PET-MAD (a learned potential) gives a Σ13(320) grain boundary in Mo with S in hole 1 and C in hole 2 and O in hole 3 a segregation energy normalized by the number of defects of -2.19 eV and a grain boundary expansion of 0.601 Å.
PET-MAD (a learned potential) gives the Ir Σ27(115) GB with P and Si interstitials at sites 1 and 3 respectively a segregation energy normalized by the number of defects of -1.41 eV, a boundary energy γ of 0.307 J/m2 and a grain boundary expansion of 0.832 Å.
PET-MAD (a learned potential) predicts that a Σ = 5 (210) copper grain boundary with sulfur segregated to the tight substitutional site has a segregation energy normalized by the number of defects of -1.02 eV and a grain boundary expansion of 1.28 Å.
r2SCAN predicts that a (202̄1) grain boundary in ruthenium doped interstitially with sulfur at position 3 has a segregation energy normalized by the number of defects of -0.722 eV, a boundary energy γ of 0.532 J/m2, a grain boundary expansion of 0.602 Å and an area-specific resistance of 0.7044 fΩ m².
PET-MAD (a learned potential) gives W Σ3(111) with C_i at GB site 1 a segregation energy normalized by the number of defects of -2.24 eV, a boundary energy γ of 0.304 J/m2 and a grain boundary expansion of 0.428 Å.
PET-MAD (a learned potential) predicts that a Σ13(320) Mo grain boundary with S substituted at the tight site has a segregation energy normalized by the number of defects of -2.11 eV and a grain boundary expansion of 0.391 Å.
PET-MAD (a learned potential) gives a Σ3 (111) twin boundary in iridium with silicon replacing the host atoms at one spacious site and one crowded site per 2 boundary unit cells a segregation energy normalized by the number of defects of -0.563 eV, a boundary energy γ of -1.31 J/m2 and a grain boundary expansion of 1.80 Å.
PET-MAD (a learned potential) gives a Σ5(310) grain boundary in Cu with Si in hole 1 a segregation energy normalized by the number of defects of -0.0025 eV and a grain boundary expansion of 0.792 Å.
PET-MAD (a learned potential) gives a W Σ3(111) grain boundary with B at interstitial site 1 (3-fold supercell) a segregation energy normalized by the number of defects of -2.76 eV, a boundary energy γ of 1.52 J/m2 and a grain boundary expansion of 0.422 Å.
PET-MAD (a learned potential) gives a Σ3 twist (110) grain boundary in Mo with O in hole 2, in a 3-fold cell a segregation energy normalized by the number of defects of -1.20 eV, a boundary energy γ of 0.38 J/m2 and a grain boundary expansion of 0.131 Å.
PET-MAD (a learned potential) gives a (112̄1) ruthenium grain boundary decorated with oxygen in interstice 1 and carbon in interstice 3 a segregation energy normalized by the number of defects of -0.188 eV and a grain boundary expansion of 0.691 Å.
PET-MAD (a learned potential) gives a Σ11(113) grain boundary in Rh with Si for its tight atom a segregation energy normalized by the number of defects of -0.295 eV, a boundary energy γ of 0.0336 J/m2 and a grain boundary expansion of 1.13 Å.
PET-MAD (a learned potential) gives the Ru (202̄1) GB with O (site 1) and H (site 3) interstitials and Cl substituting for Ru at the loose site a segregation energy normalized by the number of defects of -0.978 eV and a grain boundary expansion of 1.10 Å.
r2SCAN predicts that the W Σ17(530) GB with F_i (site 1) + S_i (site 3) + V_W (vacancy at the tight site) has a segregation energy normalized by the number of defects of -3.26 eV, a boundary energy γ of -0.668 J/m2 and a grain boundary expansion of 1.31 Å.
r2SCAN predicts that a Σ7 twist (111) grain boundary in Cu with P for its tight atom has a segregation energy normalized by the number of defects of -0.24 eV, a boundary energy γ of 0.309 J/m2 and a grain boundary expansion of 0.424 Å.
PET-MAD (a learned potential) gives a Σ = 7 (111) twist boundary in iridium with Cl replacing the Ir atom at the roomy site a segregation energy normalized by the number of defects of -1.47 eV and a grain boundary expansion of 0.495 Å.